Simulation summary

compound; space group; system; method; remark; result
MgRhF6; R-3; -; HSE06; -; computed band gap 2.17 eV
TaPd7; #225; -; r2SCAN; -; density of states within about 0.2 eV of the Fermi level 0.766 states/eV per atom
Sn2Si4GeC; #6; -; r2SCAN; -; computed band gap 0.00 eV
BaGa4O7; #31; -; SevenNet-l3i5 (machine-learned potential); -; "shear modulus (Hill average) 25.27 GPa; Young's modulus (Hill average) 61.19 GPa; Poisson's ratio (Hill average) 0.211; longitudinal speed of sound in a polycrystal 3.775 km/s; transverse speed of sound in a polycrystal 2.285 km/s; elastic Debye temperature 304.2 K"
Mg4PbSiO8; P3m1; -; DD-r2SCANH; -; "onset of strong absorption (10 per μm) 5.386 eV; reflectance at 589 nm 7.088 %; refractive index at 589 nm 1.726; extinction coefficient at 589 nm 0.000; refractive index at 193 nm 1.925; extinction coefficient at 193 nm 0.881"
LaAu2Si2; #129; -; BEEF-vdW; -; energy of formation -0.54 eV per atom
Sr3Mg2Li2As4; P-3m1; -; HSE06; -; computed band gap 1.75 eV
CuAuNiSn2; #156; -; MACE-MPA-0 (machine-learned potential); -; energy of formation -0.09 eV per atom
Sc4Fe; I4/m; -; PBEsol; -; energy of formation -0.08 eV per atom
Cd2ZnS2Se; #36; -; r2SCAN; -; mean electron mass 0.14 electron masses
Ti7Sn4; #166; -; PBEsol; -; "lattice constant a 5.634 Å; lattice constant c 22.10 Å; density 6.642 g/cm³; mean distance to the nearest neighbour 2.755 Å"
CaHgPH; #186; -; HSE06; -; computed band gap 1.38 eV
MoCo; #166; -; r2SCAN+SOC; not the ground state; net moment 0.80 μB per atom
TiMo5; #164; -; PBEsol; -; density of states within about 0.2 eV of the Fermi level 0.524 states/eV per atom
Fe3Ge; Pm-3m; -; PET-OMat-S (machine-learned potential); -; bulk modulus 148 GPa
In3GaSe4; #160; +2% biaxial strain in the (0001) plane, other dimensions held; HSE06+D3; -; computed band gap 0.90 eV